Computed values

We ran SevenNet-l3i5 (machine-learned potential) on the neutral point defect v$_{O}$ (site 1 of 2) in YSi$_{2}$TaO$_{8}$ (space group I-4m2) (36-atom supercell, referenced to the pure elements) and found that its formation energy is 5.3 eV.
We ran PET-OMAD-S (machine-learned potential) on the neutral point defect W$_{i}$ in NbWS$_{3}$Se (space group P3m1) (24-atom supercell, referenced to the pure elements) (remark: doubtful: it includes the strain energy of another functional's geometry) and found that its formation energy is 0.3 eV.